Simulation summary

a-InGaZnO4 obtained at a quenching rate of 270 K ps⁻¹, O atom (bonded to 1 In and 2 Ga; 2.82 Å from the defect) at an O vacancy holding one H (charge +1; as H on metal; the missing O was bonded to 2 In, 1 Ga and 1 Zn; nearest metals Ga at 1.8 Å, Zn at 2.2 Å, In at 2.6 Å, In at 2.8 Å and Ga at 3.3 Å) / LAK on r²SCAN geometries (remark: such values missed their lab check; a learned potential made the glass; the sign means little, as η is near 1) / NQCC C_Q for ¹⁷O: -4.82 MHz